Computed values

1. rhombohedral Rh4 Sc2 Sn1 Zn1 [R-3m]: r²SCAN density of states within about 0.2 eV of the Fermi level 0.176 states/eV per atom, shear modulus (Hill average) 82.59 GPa, Young's modulus (Hill average) 213.6 GPa, elastic constant C11 289.4 GPa, elastic constant C12 117.3 GPa, elastic constant C13 110.8 GPa
2. IrAlO4 [I41md]: PBEsol density of states within about 0.4 eV of the Fermi level 0.337 states/eV per atom
3. cubic Co2 Ga1 Ge1 [Fm-3m]: PBEsol formation energy -0.24 eV per atom
4. orthorhombic Ni1 Ti1 Y1 [Pnma]: HSE12s calculated band gap 0.00 eV
5. 6R-TaSe2 [R3m]: r2SCAN-L density of states within about 0.2 eV of the Fermi level 0.640 states/eV per atom
6. tetragonal Cl4 Ga1 Li1 [I-4], at 0.5 GPa: r²SCAN (remark: doubtful: two programs disagree under PBEsol) volume 25.1 Å³ per atom
7. monoclinic Co4 Mn1 Pd1 [P2/m]: vdW-DF-cx density of states within about 0.2 eV of the Fermi level 0.874 states/eV per atom, spin polarisation near the Fermi level -54.92 %, largest spin moment on one atom 3.270 μB
8. triclinic C7H9NO2S [P1]: rVV10 (remark: doubtful) hole mass (harmonic mean over directions) 4.013 m_e